Calculated properties

1. thallium indium chloride (Tl3InCl4) (Im-3m): r²SCAN+rVV10 total magnetic moment per atom 0.00 μB/atom